First-principles data

Crystal, Symmetry, Functional, Result
Co4GaAlSn2, Pmmm, WC, D(E) averaged from about 0.2 eV below to about 0.2 eV above E_F 0.413 states/eV per atom; spin polarization P close to the Fermi level 11.34 %; maximum spin magnetic moment on a single atom 0.650 μB
Mg2Cd2HgTe5, R3m, HSE06, minimum optical phonon frequency ω_min at the Γ point (imaginary modes negative) 19.91 1/cm